Calculated properties

Task: estimate the r2SCAN+rVV10 result for the reaction O-H* + Ta(NtBu)(NMe2)3 → O-Ta(NtBu)(NMe2)2* + HNMe2 (Ta(NtBu)(NMe2)3 = (tert-butylimido)tris(dimethylamido)tantalum) at a full inhibitor layer of (dimethylamino)trimethylsilane (bound by SiMe3(NMe2) + H* → SiC3H9* + C2H7N; 2.8 per nm²), less one molecule per cell, on a-SiO2 (4.1 OH/nm²) (1.45 nm² supercell) (remark: includes a rearrangement of the surface; one patch of a glass that a learned potential made; the slab has a lower form).
Answer: atoms-in-molecules (AIM) charge of the reacting O atom at the transition state -1.53 e, atoms-in-molecules (AIM) charge of the reacting H atom at the transition state 0.56 e, atoms-in-molecules (AIM) charge of the reacting Ta atom at the transition state 2.48 e and atoms-in-molecules (AIM) charge of the reacting N atom at the transition state -1.24 e